First-principles data

r²SCAN+rVV10 run on cubic Rb2NaInCl6 in Fm-3m, #225 finished: formation enthalpy = -1.99 eV/atom